Calculated properties

crystal & space group & method & result \\
\hline
LiSrBiMoO$_{6}$ & Pna2$_{1}$, #33 & r2SCAN & volume 16.4 Å³ per atom \\
FeAu$_{6}$HgBi$_{4}$Sb$_{12}$(01$\bar{1}$2) & R$\bar{3}$, #148 & r2SCAN & surface energy 0.39 J/m² \\